Calculations on (001)-oriented polar orthorhombic Hf0.5Zr0.5O2 (space group Pca2_1) between short-circuited (110)-oriented tungsten electrodes (8 cation planes thick, ordered alloy, bcc W strained to fit the film, abrupt single-domain model, polarization counted from cubic fluorite, with Nb in place of all the outermost cations and 1/2 O added for each outermost cation at its top interface, polarized away from the top interface, planes counted from the interface that the polarization points away from) with r²SCAN+rVV10 (remark: not checked against measurements) yield a mean cation Bader charge q_Bader in cation plane 7 of 2.66 e and a mean cation Bader charge q_Bader in cation plane 8 of 2.28 e.